Calculated properties

Formula & Space group & Case & Theory & Remark & Result \\
\hline
SSeTe2Zn4 & #8 & (010) surface plane, 4.2 Å film & PBE & - & electron affinity 3.18 eV \\
Pb5HfTi4O15 & Cm & neutral Ti-on-Pb antisite (site 2 of 5), 25-atom cell & r²SCAN & doubtful: the moment doesn't fit the electron count, so bands are partly filled on this k-mesh & calculated widest gap near the Fermi level 1.910 eV; calculated gap between filled and empty levels 0.000 eV \\